Simulation summary

According to r2SCAN+rVV10, the band of the skeletal bend at CH bonded to two C and Ru (mixed with the Ru-C stretch of C bonded to O and Ru; skeletal bend at Ru bonded to six C and O; the lower in wavenumber of 2 such; one mode per cell) at the reacting site after the step Ru(chd)(CO)3 → Ru(chd)(CO)2* + CO (chd = 1,3-cyclohexadiene) on OH-terminated α-cristobalite SiO2(101) with 4.9 single Si-OH groups per nm² (1.6 nm² cell) (remark: not checked against measurements; the product may have lower forms) has an out-of-plane IR intensity per cell of 0.3 km/mol.
At the PBEsol level, the band of the rock of CH3 bonded to N (mixed with the bend of CH bonded to two C and Hf; antisymmetric N-C stretch of CH3 bonded to N; the 2nd highest in wavenumber of 3 such; 8 modes per cell) at the reacting site after the step HfCp(NMe2)3 → Hf(C5H5)(NMe2)2* + NMe2* on bare Si(100), with buckled dimers (p(2×2)) (1.2 nm² cell) (remark: not checked against measurements; the product may have lower forms) shows an out-of-plane IR intensity per cell of 2.9 km/mol.
According to PBEsol, the band of the Si-N stretch of NH2 bonded to Hf and Si (4 modes per cell) at the reacting site before the step N-H* + N-HfCl3* → (N)2HfCl2* + HCl (earlier: HfCl4 binds at N-H and loses Cl as HCl) on β-Si3N4(0001) with surface densities of 6.0 nm⁻² for NH2 and 6.0 nm⁻² for NH (1.5 nm² cell) (remark: not checked against measurements) has an out-of-plane IR intensity per cell of 130 km/mol.